DFT results

Q: What does r²SCAN+rVV10 give for V₂AlAs₃ [No. 193]?
A: The density is 5.71 g/cm³, the energy above competing phases is 170 meV/atom, the cohesive energy is 4.28 eV/atom and the states at Fermi level is 0.77 per eV per atom.

Q: What does r²SCAN+rVV10 give for NaLi₅S₃ [No. 44]?
A: The shear modulus is 26 GPa and the Young's modulus is 65 GPa.

Q: What does r2SCAN give for MnFe4N5 [R3m]?
A: The bulk modulus is 162 GPa.

Q: What does r²SCAN+U+rVV10 give for NiSiO3 [P-62m] (no spin)?
A: The bulk modulus is 49 GPa.